Computed values

Task: estimate the DFT-HSE06 result for V substituting for Sc (site 1 of 2) in Y3ScO6 (R-3) (1 in 4).
Answer: ΔE_sub 2.2 eV

Q: What does DFT-HSE06 give for lithium at the vanadium position (Li(V)) (12-fold site) in V₅Se₄ (I4/m) (1 in 15)?
A: The electronic DOS in a window of about ±0.4 eV centered on the Fermi energy is 0.480 states/eV per atom.

Task: estimate the DFT-r2SCAN result for a neutral boron-site vacancy (VB) in alpha-CaB₂H₈ (Fddd) (44-atom cell).
Answer: M_tot per cell 0.999 μB and maximum local spin moment 0.070 μB

Task: estimate the DFT-r2SCAN result for palladium at the rhodium position (PdRh) (next to 4 Mg, 6 Rh and 4 Ti) in MgTi₂Rh₃ (P4/mmm) (1 in 12).
Answer: electronic DOS in a window of about ±0.4 eV centered on the Fermi energy 0.797 states/eV per atom

Task: estimate the DFT-PBEsol result for the (010) surface of CdSiN2 (Pna21) (10.0 Å film).
Answer: calculated E_gap 1.5 eV

Q: What does DFT-r2SCAN give for a (111) film of YSn3 (about 11 Å thick, with Ga for the outermost Sn)?
A: The vacuum work function is 3.8 eV.

Q: What does PBEsol+DMFT give for VB (P2₁/m)?
A: The max. long-lived d moment (PM state) is 0.097 μB, the maximum instantaneous local moment of a d shell is 1.764 μB and the mass enhancement factor is 1.179.

Task: estimate the DFT-r2SCAN result for aluminum at the zinc position (AlZn) in ordered Mg₀.₆₂₅Zn₀.₃₇₅ (P6₃/mcm) (1 in 12).
Answer: ΔE_sub 0.4 eV

Q: What does DFT-r2SCAN give for a neutral zinc antisite on the vanadium site (Zn(V)) in VZn₇ (Fm3̄m) (32-atom cell) (remark: doubtful)?
A: The M_tot per cell is 5.152 μB.

Q: What does rev-vdW-DF2 give for a neutral zirconium-site vacancy (VZr) in Zr₂ZnN (P6₃/mmc) (32-atom cell)?
A: The electronic DOS in a window of about ±0.4 eV centered on the Fermi energy is 0.547 states/eV per atom.

Q: What does optB86b-vdW give for arsenic at the sulfur position (AsS) (site 4 of 5) in ordered ZrSnS₂.₅Se₁.₅ (P3m1) (1 in 20) (remark: doubtful: the moment doesn't fit the electron count, so bands are partly filled on this k-mesh)?
A: The M_tot per cell is 0.610 μB and the maximum local spin moment is 0.130 μB.

Task: estimate the DFT-r2SCAN result for the (112̄0) surface of TiAlN₂ (R3̄m) (8.7 Å film).
Answer: calculated E_gap 0.0 eV

Q: What does DFT-HSE06 give for LaIrGeN (P4/nmm)?
A: The calculated E_gap is 0.0 eV.

Q: What does DFT-r2SCAN give for Ba₂NH (P3̄m1)?
A: The a-axis lattice constant is 3.913 angstrom and the unit-cell edge length c is 6.935 angstrom.

Task: estimate the DFT-PBEsol result for sodium at the barium position (NaBa) in Rb₂BaO₂ (C2/m) (1 in 7).
Answer: a-axis lattice constant 6.849 angstrom, b 3.971 angstrom, unit-cell edge length c 10.15 angstrom, avg. dopant–NN distance (6 neighbors) 2.848 angstrom and relative variation of the volume per atom -1.958 %

Q: What does DFT-PBEsol give for a slab model of the (110) surface of HfTi₂Se (about 10 Å thick (on the ordered crystal's own axes), with Mn for the outermost Ti)?
A: The vacuum work function is 4.1 eV.

Q: What does HISS give for Ta₃RhCo₈ (P2/m)?
A: The electronic DOS in a window of about ±0.4 eV centered on the Fermi energy is 0.340 states/eV per atom.

Q: What does DFT-HSE06 give for tin at the indium position (SnIn) in Pd₃Cu₃In₂ (Pmmm) (1 in 8)?
A: The ΔE_sub is 0.2 eV.

Q: What does DFT-PBEsol give for a neutral iron-site vacancy (VFe) in Ta₃Fe (Pm3̄n) (32-atom cell)?
A: The electronic DOS in a window of about ±0.4 eV centered on the Fermi energy is 0.795 states/eV per atom.

Task: estimate the BLYP+D3(BJ) result for the (112̄0) surface of CaZnSbH (R3m) (6.4 Å film).
Answer: surface energy γ 0.9 J m-2

Q: What does DFT-HSE06 give for a (001) film of Ni4Al (about 7 Å thick, with In for the outermost Al) (remark: doubtful: the cells may be in different spin or electronic states, so their differences needn't come from the stated change)?
A: The total magnetic moment per atom is 0.6 μB per atom.

Task: estimate the DFT-r2SCAN result for the (112̄0) surface of TiHf₂NbC₄ (R3m) (8.0 Å film).
Answer: surface energy γ 3.6 J m-2

Task: estimate the DFT-r2SCAN result for Na₂MgCoF₆ (R3) (remark: doubtful: the result may have an error that comes from the set-up or the analysis).
Answer: second-order elastic constant C11 96.94 GPa, second-order elastic constant C12 61.39 GPa, second-order elastic constant C13 71.53 GPa, second-order elastic constant C33 57.04 GPa and second-order elastic constant C44 39.23 GPa

Task: estimate the DFT-HSE06 result for the (101) surface of Sc₅Si₃ (I4/mcm) (9.5 Å film).
Answer: electronic DOS in a window of about ±0.2 eV centered on the Fermi energy 0.597 states/eV per atom

Task: estimate the DFT-r2SCAN result for ZrV3Co2 (Fmm2) (remark: doubtful: the cell and its end members may not have kept one structure).
Answer: mixing enthalpy with respect to I4/mcm V₂Co and I4/mcm Zr₂Co 73.91 meV/atom

Task: estimate the DFT-r2SCAN result for a neutral germanium-site vacancy (VGe) (site 7 of 9) in ordered Sn₀.₃₁₂₅Ge₀.₅₆₂₅Si₀.₁₂₅ (Cm) (48-atom cell).
Answer: electronic DOS in a window of about ±0.4 eV centered on the Fermi energy 0.154 states/eV per atom

Q: What does rVV10 give for a 2D form of ordered In₀.₂₅Ga₀.₇₅Se (P2/m) (1 layer)?
A: The harmonic average of the effective mass of holes over crystal directions is 3.300 m₀.

Q: What does DFT-r2SCAN give for a neutral carbon-site vacancy (VC) (site 2 of 3) in Ti₅TaC₅ (P1̄) (33-atom cell, from the pure elements)?
A: The defect formation enthalpy ΔHf is 2.4 eV.

Q: What does DFT-PBEsol give for the (112̄0) surface of IrSb (P6₃/mmc) (12.0 Å film)?
A: The surface energy γ is 1.2 J m-2.

Task: estimate the DFT-HSE06 result for a neutral C vacancy (site 1 of 3) in ZrTi7C4 (Pm) (36-atom cell, from the pure elements) (remark: doubtful: it includes the strain energy of another functional's geometry).
Answer: defect formation enthalpy ΔHf 3.0 eV

Q: What does DFT-PBEsol give for the (001) surface of CoGa₂Al₆ (Immm) (12.4 Å film)?
A: The electronic DOS in a window of about ±0.2 eV centered on the Fermi energy is 0.422 states/eV per atom.

Q: What does DFT-PBEsol give for a neutral Hg vacancy (site 1 of 2) in Hg3Zn4S7 (I-4m2) (28-atom cell, from the pure elements) (remark: doubtful)?
A: The defect formation enthalpy ΔHf is 2.7 eV.